First-principles data

| Crystal | Space group | Functional | Ga 4s orbital occupancy per atom | Centre of gravity of the occupied Ga 4s states with respect to the top of the valence band [eV] | Ga 4p orbital occupancy per atom | Centre of gravity of the occupied Ga 4p states with respect to the top of the valence band [eV] |
|---|---|---|---|---|---|---|
| TaCoCuGa | F-43m | r2SCAN | 1.1 | -7.91 | 2.8 | -3.86 |